Simulation summary

Within ωB97M-V/SMD//B3LYP-D4 with no outer waters, aqueous [ScF3(OH)(H2O)2]⁻ (distorted octahedral, singlet) is found to have an IAO partial charge of Sc of 1.38 e, an average IAO charge per F ligand of -0.68 e, a mean IAO partial charge on the H₂O ligands of 0.13 e, a net IAO charge on coordinated hydroxide of -0.60 e and a net atomic charge of the most positive H from IAO population analysis of 0.428 e.
Within ωB97M-V/SMD//B3LYP-D4 with no outer waters, aqueous [Sc(C4H3O6)(H2O)4] (distorted capped trigonal prismatic, singlet, ligand bound by 1 alcohol O and 2 carboxyl O, protonated at alcohol O; ligand, in any protonation state: L-tartrate) is found to have an IAO partial charge of Sc of 1.38 e, an IAO charge on the (2R,3R)-tartrate ligand of -2.04 e, a mean IAO partial charge on the H₂O ligands of 0.17 e and a net atomic charge of the most positive H from IAO population analysis of 0.437 e.